Computed values

We ran HSE06 hybrid DFT on the Fe_Ga–H_i pair in gallium nitride (GaN) (charge +1, spin 5/2, about C3v symmetry, nucleus: N with 1 H at 1.01 Å and 3 Ga at 1.95 Å, 3.06 Å from the atom with the most spin) and found that its principal ¹⁴N hyperfine value (smallest in size) is -0.21 MHz, its principal ¹⁴N hyperfine value (middle in size) is -0.21 MHz, its principal ¹⁴N hyperfine value (largest in size) is 1.15 MHz and its core-polarization part of the isotropic ¹⁴N hyperfine coupling is -0.31 MHz.
We ran ωB97M-V//ωB97X-D3(BJ) on the gas-phase dissociation Zr(MeCp)2Me⁺ → Zr(MeCp)Me + MeCp⁺ (remark: not checked against measurements; a ground state's spin is unsure) and found that its dissociation energy at 0 K is 7.19 eV.
When Zr(NEtMe)4 adsorbed on a free monolayer of MoS2 (coverage 0.72 per nm², intact) is calculated with ωB97M-V//r2SCAN+rVV10 (remark: not checked against measurements), the adsorption energy (negative if bound) is -1.10 eV.
When an O atom (bonded to 2 In and 2 Zn at 1.94 to 2.26 Å) (the higher in coupling of 2 such) in In-Ga-Zn oxide (amorphous, 2:1:2 metal atomic ratio) (melt-quench model no. 1, without defects) is calculated with LAK on r2SCAN geometries (remark: such values missed their lab check; a learned potential made the glass), the quadrupole coupling C_Q of ¹⁷O is 1.89 MHz.
We ran HSE06 on r2SCAN+rVV10 geometries on charge-compensated Bi-doped HfO2, space group Pbcn (No. 60), 12.5% cation-site doping, 3.12% of O sites vacant (stress-free, Hf28Bi4O62 SQS supercell, one configuration) (remark: not checked against measurements) and found that its highest filled level relative to the polar Pca21 phase's (aligned at the anions) is -0.13 eV and its lowest empty level relative to the polar Pca21 phase's (aligned at the anions) is 0.14 eV.
When nitrogen incorporated in place of oxygen in an amorphous oxide of In, Ga and Zn in the atomic ratio 4:2:3 (on a threefold-coordinated O site with In neighbors at 2.07, 2.10 and 2.17 Å in the pristine host) is calculated with r2SCAN meta-GGA (remark: a learned potential made the glass; not checked against measurements, and a related check on crystals missed; one site in one model), the transition level above valence band (+1/-1) is 0.79 eV.
We ran r2SCAN-D4//PBE0-D3(BJ) on the gas-phase reaction Sc(OtBu)3 → Sc(OH)(OtBu)2 + Me2C=CH2 (remark: not checked against measurements) and found that its activation enthalpy at 298 K (one step) is 242.5 kJ/mol.
We ran PBE0-D3(BJ) on the gas-phase reaction La(iBu)3 → La(iBu)2 + iBu (remark: not checked against measurements) and found that its bond dissociation enthalpy at 298 K is 269.9 kJ/mol and its reaction entropy at 298 K and 1 bar is 212 J/(mol K).
We ran r2SCAN+rVV10 on the reaction HI(g) → I(surface) + 1/2 H2(g) on I-covered Cu(110) at a coverage of 8.4 I atoms/nm², starting from the clean surface (cell area 0.72 nm²) (remark: this method missed its lab check; a rebuilt layer, which a real surface needn't reach) and found that its mean reaction energy (from zero up to this coverage) is -1.68 eV.
When the reaction Si-O + HBr → Si-Br + H-O of one molecule with one Si-O bond in porous OSG (SiCOH) with CH3/Si = 2/3 (Si27C18O45H54 cell) (initial adsorbate-free structure, one representative bond, r = 1.62 Å, attacked atom Si (neighbors O ×4), leaving atom O (neighbors Si ×2, bond angle 141°)) is calculated with r2SCAN+rVV10 (remark: the glass is a bond-switching model), the Bader charge of the attacked Si is 3.27 e and the Bader charge of the leaving O is -1.64 e.
We ran ωB97M-V without VV10//ωB97X-D3(BJ) on gaseous InH3 (name: indium trihydride) (remark: not checked against measurements) and found that its mean static electronic polarizability is 5.96 Å³.
When MoO2Cl2 adsorbed on a full inhibitor layer of ethanethiol (bound by EtSH + OH* → C2H5S* + H2O; 4.5 per nm²) on amorphous Al2O3 with 7.2 OH/nm² (cell footprint 1.11 nm², gas pressure set to 10 Pa) is calculated with transition-state theory on r2SCAN+rVV10 (remark: not checked against measurements; one patch of a glass that a learned potential made; the slab has a lower form; with estimated vibrations), the log10 of the equilibrium fractional coverage by the intact molecule, ignoring reactions (400 °C) is -7.8.
When di-sec-butylamine adsorbed on α-cristobalite SiO2(101) with 4.9 single silanols per nm² (undissociated, 0.61 molecules/nm²) is calculated with HSE06-D3//r2SCAN+rVV10 (remark: the same calculation in r2SCAN+rVV10 missed its lab check), the adsorption energy (negative if bound) is -1.12 eV.
When a full inhibitor layer of (diethylamino)trimethylsilane (bound by SiMe3(NEt2) + H* → SiC3H9* + C4H11N) on amorphous HfO2 with 6.7 OH/nm² (1.19 nm² slab cell, inhibitor loading 2.5 molecules/nm²) is calculated with HSE06-D3(BJ)//r2SCAN+rVV10 (remark: r2SCAN+rVV10 missed its lab check on layers' densities and losses; one patch of a glass that a learned potential made), the mean reaction energy per molecule is -1.09 eV and the reaction energy of putting back the most weakly held molecule is -0.92 eV.
When the reaction Si-O + H2O → Si-OH + H-O of one molecule with one Si-O bond in amorphous Al2SiO5 (at one 1.57 Å bond picked for a low transition state, with the attacked Si bonded to 4 O, and the leaving O to 1 Si and 1 Al at an angle of 147° to the bond, at the transition state) is calculated with r2SCAN+rVV10 (remark: a learned potential made the glass; other bonds change too; the attacked bond doesn't fully break), the imaginary wavenumber with the rest of the glass held still is 339 cm-1, the distance from the attacked Si to the leaving O is 1.67 Å, the distance from the attacked Si to the molecule's O is 2.49 Å, the distance from the molecule's O to the transferred H is 2.05 Å and the distance from the leaving O to the transferred H is 0.99 Å.
When an O atom (bonded to 2 In and 2 Zn; 2.80 Å from the defect) at an O vacancy holding one H (charge +1; as H on metal; the missing O was bonded to 2 In and 1 Zn; nearest metals Zn at 2.1 Å, In at 2.1 Å, In at 2.1 Å, Ga at 3.0 Å and Zn at 3.5 Å) in a-InGaZnO4 cooled at a rate of 3 × 10¹² K/s is calculated with r2SCAN meta-GGA (remark: not checked against measurements; a learned potential made the glass; without the cell's charged background, about 0.2 eV higher per unit of positive charge; with the core hole its sign may differ), the initial-state O 1s binding-energy shift (relative to its element's mean in the defect-free film) is 0.39 eV and the initial-state O 1s binding-energy shift (relative to the same atom without the defect) is 0.04 eV.
We ran HSE06 hybrid DFT on W-substituted orthorhombic Pca2_1 Hf0.5Zr0.5O2 (W on 12.5% of cation sites) compensated by vacancies on 6.25% of cation sites (stress-free, Zr14Hf12W4O64 SQS supercell, one configuration) (remark: not checked against measurements; the polar phase is strongly distorted) and found that its lattice constant a is 5.452 Å, its lattice constant b is 4.988 Å and its lattice constant c is 5.111 Å.
When the C54 TiSi2(001) / 4 atomic planes of bcc Ta(110) / bcc Mo(110) junction (bottom/middle/top, coincidence cell of 6:15:16 surface cells, strained by ≤ 4%, close-packed rows at 1° (middle vs bottom) and 0° (top vs middle), c > b > a) is calculated with LAK + Landauer transport (remark: the same calculation in r2SCAN missed its lab check on sharp joins of pure metals; an idealized interface; may not be converged), the specific resistance is 2.88 fΩ m², the mean electron reflection probability (incident from the lower TiSi2) is 56.4 %, the mean electron reflection probability (incident from the upper Mo) is 78.3 % and the Landauer conductance per area is 0.2340 ×10¹⁵ S/m².
We ran scalar-relativistic PBE0 on an isolated pair of neutral Li and K atoms (lowest electronic state found, relative to the separate atoms) (remark: not checked against measurements) and found that its interaction energy (0.6 Å apart) is 117.2 eV, its interaction energy (0.7 Å apart) is 79.00 eV, its interaction energy (0.8 Å apart) is 54.94 eV, its interaction energy (0.9 Å apart) is 38.23 eV, its interaction energy (1 Å apart) is 26.35 eV and its interaction energy (1.1 Å apart) is 18.09 eV.
When the loss of one H atom from adsorbed CH3CHCHC to the Rh(111) surface, leaving CH3CCHC* and H* is calculated with rev-vdW-DF2, the C-H distance in the transition state (breaking bond) is 1.55 Å, the magnitude of the transition state's imaginary frequency (rigid slab) is 788 cm-1, the net Bader charge on the adsorbate in the transition state is -0.36 e and the zero-point correction to the forward barrier is -0.14 eV.
When a freestanding ZrO2 membrane with (111) faces and 5 cation layers, derived from the polar oIII polymorph (Pca2_1) (polar direction [001], N substituting for lattice O (positive face) and adsorbed H⁺ (negative face), each at 1 per 46 Å² cell) is calculated with LDA on r2SCAN+rVV10 geometries (remark: not checked against measurements; sensitive to the arrangement of H), the vacuum level at the polarization's positive face minus that at its negative face is 0.42 eV.
When the gas-phase ion-pair formation e⁻ + SnClBr3 → SnBr3⁺ + Cl⁻ + e⁻ is calculated with r2SCAN-D4//ωB97X-D3(BJ) (remark: not checked against measurements), the thermochemical threshold energy at 0 K is 8.15 eV.
We ran RPBE//rev-vdW-DF2 on the surface reaction NH2* + O* → NH* + OH* on the Ru/Si-terminated (110) surface of CsCl-type RuSi (remark: a lower minimum lies just before the saddle) and found that its activation barrier from the separately adsorbed reactants is 0.74 eV.
When the reaction Ru(CH3C(CH)CHC(CH2)CH3)(dmpd)* → Ru(dmpd)* + CH3C(CH)CHC(CH2)CH3* on Ru(0001) (dmpd: 2,4-dimethylpentadienyl) is calculated with rev-vdW-DF2 (remark: this method puts whole depositions too far uphill), the reaction energy (each species adsorbed separately) is -0.43 eV.